PS2ScSe2 (No. 2) / r²SCAN+rVV10 / distance between the nearest phosphorus and sulfur atoms: 2.01 Å / distance between the nearest phosphorus and selenium atoms: 2.21 Å / distance between the nearest scandium and sulfur atoms: 2.56 Å
ScMgAu2Zn2 (P-3m1) / r2SCAN / width of the hyperbolic region: 0.00 eV / interband ε2 averaged over 800–2500 nm: 28